Calculated properties

melt-quenched amorphous Ga$_{0.14}$Si$_{0.06}$Te$_{0.8}$ | r2SCAN with HSE06's shift (remark: a learned potential made the glass) | refractive index at 1550 nm: 4.232
melt-quenched amorphous Ge$_{0.17}$Sb$_{0.5}$Se$_{0.33}$ | r2SCAN with HSE06's shift (remark: a learned potential made the glass) | refractive index at 1550 nm: 4.622
melt-quenched amorphous In$_{0.12}$Ge$_{0.07}$Te$_{0.81}$ | r2SCAN with HSE06's shift (remark: a learned potential made the glass) | refractive index at 1550 nm: 4.470
amorphous Ge12Se88 | r2SCAN with HSE06's shift (remark: a learned potential made the glass) | refractive index at 1550 nm: 2.534
melt-quenched amorphous Ge$_{0.35}$As$_{0.28}$Se$_{0.37}$ | r2SCAN with HSE06's shift (remark: a learned potential made the glass) | refractive index at 1550 nm: 3.535
melt-quenched amorphous Ge$_{0.45}$Sb$_{0.16}$Te$_{0.39}$ | r2SCAN with HSE06's shift (remark: a learned potential made the glass) | refractive index at 1550 nm: 4.986
melt-quenched amorphous Te$_{0.6}$Ge$_{0.2}$Si$_{0.2}$ | r2SCAN with HSE06's shift (remark: a learned potential made the glass) | refractive index at 1550 nm: 3.552
amorphous Ge9Se11Te80 | r2SCAN with HSE06's shift (remark: a learned potential made the glass) | refractive index at 1550 nm: 4.396